Within PBE+D3(BJ), trigonal LiSe6Ti3 (space group P-3m1, No. 164) (under biaxial strain of +1.2% in the (0001) plane) is found to have a strain normal to the (0001) plane of -0.602 %. Within PBE+D3(BJ), TiPt3S6Se2 (space group P3m1) (-2.4% biaxial strain in the (0001) plane) is found to have a strain normal to the (0001) plane of 4.199 %. Within rev-vdW-DF2, Ge2As2Te5 (space group P-3m1) (+2.4% biaxial strain in the (0001) plane) is found to have a strain normal to the (0001) plane of -2.581 %. Within GGA-PBEsol, rhombohedral Mg4O7Zn3 (space group R3m, No. 160) (under biaxial strain of +0.5% in the (0001) plane) is found to have a strain normal to the (0001) plane of -0.293 %. Within GGA-PBEsol, 2H delafossite AgAlO2 (under biaxial strain of +1% in the (0001) plane) is found to have a strain normal to the (0001) plane of -0.296 %. Within GGA-PBE, trigonal ordered PbSi0.5Ge1.5 (space group P3m1, No. 156) (under biaxial strain of +2% in the (0001) plane) is found to have a strain normal to the (0001) plane of -1.350 %. hexagonal NTc (space group P6_3/mmc, No. 194) (under biaxial strain of +1.2% in the (0001) plane) was studied in GGA-PBE, where its strain normal to the (0001) plane equals -1.278 %. Within GGA-PBE, trigonal As2Ga3Sb (space group P3m1, No. 156) (under biaxial strain of +1% in the (0001) plane) is found to have a strain normal to the (0001) plane of -0.452 %. Within GGA-PBEsol, rhombohedral ordered Hf0.8Zr0.2C (space group R-3m, No. 166) (under biaxial strain of -1.5% in the (0001) plane) is found to have a strain normal to the (0001) plane of 0.860 %. rhombohedral GeO6SnZn2 (space group R3, No. 146) (under biaxial strain of -2% in the (0001) plane) was studied in GGA-PBE, where its strain normal to the (0001) plane equals 1.562 %. Within r2SCAN+D3(BJ), trigonal GeSe6Sn2 (space group P-31m, No. 162) (under biaxial strain of -1.2% in the (0001) plane) is found to have a strain normal to the (0001) plane of 0.923 %. Within PBE+D3(BJ), trigonal MoS2Se2V (space group P3m1, No. 156) (under biaxial strain of +1.5% in the (0001) plane) is found to have a strain normal to the (0001) plane of -0.656 %. trigonal HgS2Te2Zn3 (space group P3m1, No. 156) (under biaxial strain of -1.5% in the (0001) plane) was studied in GGA-PBEsol, where its strain normal to the (0001) plane equals 0.966 %. Within GGA-PBEsol, GaAlN2 (space group P3m1) (+0.5% biaxial strain in the (0001) plane) is found to have a strain normal to the (0001) plane of -0.263 %. Ge5Si (space group P-3m1) (-2% biaxial strain in the (0001) plane) was studied in r²SCAN, where its strain normal to the (0001) plane equals 0.541 %. graphite (C) (space group P63/mmc) (+0.5% biaxial strain in the (0001) plane) was studied in r2SCAN+rVV10, where its strain normal to the (0001) plane equals 0.120 %. AgAuB2C2 (space group P-3m1) (-3% biaxial strain in the (0001) plane) was studied in rev-vdW-DF2, where its strain normal to the (0001) plane equals 2.473 %. Within DFT-LDA, trigonal BLiSe2 (space group P3m1, No. 156) (under biaxial strain of +1.5% in the (0001) plane) is found to have a strain normal to the (0001) plane of -0.597 %. trigonal AlGa2N3 (space group P3m1, No. 156) (under biaxial strain of -1.5% in the (0001) plane) was studied in GGA-PBEsol, where its strain normal to the (0001) plane equals 0.757 %. Within DFT-LDA, rhombohedral GeN2Zn (space group R3m, No. 160) (under biaxial strain of +0.8% in the (0001) plane) is found to have a strain normal to the (0001) plane of -0.427 %. hexagonal S2W (space group P6_3/mmc, No. 194) (under biaxial strain of -1.5% in the (0001) plane) was studied in PBE+D3(BJ), where its strain normal to the (0001) plane equals 0.497 %. Within GGA-PBE, Co3Cu2 (space group P3m1) (+1% biaxial strain in the (0001) plane) is found to have a strain normal to the (0001) plane of -0.626 %. Within GGA-PBE, hexagonal HfN2W (space group P-6m2, No. 187) (under biaxial strain of +2.4% in the (0001) plane) is found to have a strain normal to the (0001) plane of -2.282 %. Within PBE+D3(BJ), trigonal Mo2S3Se5W2 (space group P3m1, No. 156) (under biaxial strain of -2% in the (0001) plane) is found to have a strain normal to the (0001) plane of 0.752 %.